DFT results

Compound	Symmetry	System	Method	Result
InAl2Sb3	Imm2, No. 44	-	LDA	calculated smallest direct gap 0.600 eV
Pd2Au2Bi	-	(100) film, about 14 Å thick (on the ordered crystal's own axes), with Cu for the outermost Au	GGA-PBEsol	E_vac − E_F 4.60 eV
KAsF6	C2/m, No. 12	(0 1 0) facet, d_slab = 11.5 Å	HSE	surface energy 0.06 J/m²
Ba2ZnSi2SO6	P1, No. 1	dopants close together	PET-OMAD-S (machine-learned potential)	pair interaction energy E_int (negative values indicate attraction) 0.789 eV